Simulation summary

compound; symmetry; system; experiment; theory; remark; result
orthorhombic GaAl2P2N(100); Imm2; t_film = 9.0 Å; -; LDA; -; electron affinity (EA) 4.60 eV
CuInSe2; R3m; I substituting for Se (next to 1 Cu and 3 In), 12.5% I; -; LDA; -; average DOS within approximately ±0.4 eV of the Fermi level 0.242 states/eV per atom
B33 ZrNi; Cmcm; (010) surface, 19.7 Å film; -; EAM (force field); -; surface energy γ 2.03 J/m^2
hexagonal MoVS4; P-6m2; Fe-for-Mo substitution (Fe_Mo), site fraction 1/4; -; PBE+D3(BJ); -; "lattice parameter a 3.134 Å; c-axis length 11.69 Å; average nearest-neighbor distance at the 6-coordinate dopant site 2.300 Å; lattice volume change on a per-atom basis -1.588 %"
HfZrTi2O8; Pmmm; -; -; SevenNet-0 (machine-learned potential); -; volume 11.9 Å³/atom
tetragonal K2PdCl4; P4/mmm; neutral K vacancy (VK), 28-atom host supercell; -; WC; -; "net spin magnetisation per cell 0.999 μB; highest spin moment of any atom 0.127 μB"
L10 PdNi; -; -; -; MACE-MPA-0 (machine-learned potential); -; "G_VRH 73.61 GPa; modulus of elasticity (Hill average) 193.7 GPa; elastic modulus C11 272.4 GPa; elastic modulus C12 96.04 GPa; elastic modulus C13 153.1 GPa; elastic modulus C33 227.2 GPa"
hexagonal KSrCO3F; P-6m2; P-for-O substitution (PO), site fraction 1/18; -; revPBE+D3(BJ); -; "net spin magnetisation per cell 1.002 μB; highest spin moment of any atom 0.348 μB"
rhombohedral Na2TaNbO6; R3; -; -; r2SCAN; -; electron band mass 0.64 m₀
rhombohedral ScInGaAlO6; R3; -; -; revPBE; doubtful: it includes the strain energy of another functional's geometry; mixing energy relative to In2GaAlO6 and Sc2GaAlO6 in the R3 structure 1.790 meV/atom
tetragonal Cd4S2TeSe; I-42m; I-for-Te substitution (ITe), site fraction 1/4; -; PBEsol; -; "lattice parameter a 6.090 Å; c-axis length 12.17 Å; average nearest-neighbor distance at the 4-coordinate dopant site 2.982 Å; lattice volume change on a per-atom basis 1.445 %"
cubic SiO2; P2_13; neutral O vacancy (VO) (site 2 of 2), 24-atom host supercell; undoped SiO2 (phase not stated): band gap 9.0 eV (300 K); PBEsol; -; "calculated largest eigenvalue gap in the neighborhood of the Fermi level 5.670 eV; calculated E_LUMO − E_HOMO 5.670 eV"
orthorhombic Al3P2As; Pmn2_1; -; -; RPBE; -; calculated bandgap 1.38 eV
alpha-ZrSi(100); -; t_film = 6.9 Å; -; PBEsol; -; surface energy γ 2.55 J/m^2
monoclinic ordered In0.6Al0.4N; Cm; -; -; r2SCAN+rVV10; doubtful; directionally averaged hole effective mass (harmonic mean) 0.932 m₀
orthorhombic ordered Si1.5Ge0.5C(100); Imm2; t_film = 8.0 Å; -; PBEsol; -; IP 5.19 eV
trigonal Zr2Pt3S3Se7; P3m1; As-for-Se substitution (AsSe) (site 7 of 7), 4.76% As-doped; -; vdW-DF; -; average DOS within approximately ±0.4 eV of the Fermi level 0.170 states/eV per atom
Hf2ZrTi2N5; Imm2; -; -; vdW-DF-C09; -; average DOS within approximately ±0.4 eV of the Fermi level 0.390 states/eV per atom
La2PdCuSb4; P-4m2; -; -; PBEsol; -; average DOS within approximately ±0.4 eV of the Fermi level 0.460 states/eV per atom
orthorhombic Ti3VCN; Imm2; -; -; PBE; -; average DOS within approximately ±0.2 eV of the Fermi level 0.535 states/eV per atom
tetragonal Mn2NiCuSb2; P-4m2; -; -; MACE-MPA-0 (machine-learned potential); -; volume 18.1 Å³/atom
hexagonal InS; P6_3/mmc; 2D sheet, N = 4 layers; -; PBEsol+D3(BJ); -; IP 5.83 eV
moissanite-6H (SiC); -; B-for-C substitution (BC) (site 1 of 3), 16.7% B-doped; -; PBE; -; "lattice parameter a 3.104 Å; c-axis length 15.60 Å; average nearest-neighbor distance at the 4-coordinate dopant site 2.019 Å; lattice volume change on a per-atom basis 3.384 %"
CoAuSi2; Pmn21; -; -; PET-OMat-S (machine-learned potential); -; volume 14.3 Å³/atom